Formula; System; Method; Remark; Surface excess stress per side of the slab, parallel to the 5.22 Å cell axis (negative if compressive) [N/m]; Half the slab's total excess 2D stress perpendicular to the 5.22 Å lattice vector (tensile positive) [N/m]; Absolute excess shear stress per surface along the 5.22 Å lattice vector [N/m]
polar o-phase (Pca21) HfO2 (011) film with 8 layers of metal ions and vacuum on both sides; polar axis: c, adsorbed H2O: 5 per face, cell area: 37 Å²; r²SCAN+rVV10; "not checked against measurements; includes the effect of the field from its faces' net charge"; -1.45; -2.77; 0.03